WMo3S6Se2 (Cm), +4.5% biaxial strain in the (100) plane; GFN1-xTB (tight binding) (remark: doubtful: it relaxed to a cell whose proportions differ from the given one's by over 8%); atomic volume 19.5 Å³ per atom
Co2NiGe6 (P-3m1), at 12 GPa; LDA; density of states within about 0.2 eV of the Fermi energy 0.254 states/eV per atom
CdMnO2 (R-3m); SevenNet-l3i5 (machine-learned potential); lowest zone-centre optic mode frequency (negative when imaginary) 108.9 cm^-1
MoSeO4 (P2/m), at 2.5 GPa; LDA; density of states within about 0.4 eV of the Fermi energy 0.453 states/eV per atom; maximum site-projected spin moment 0.916 μ_B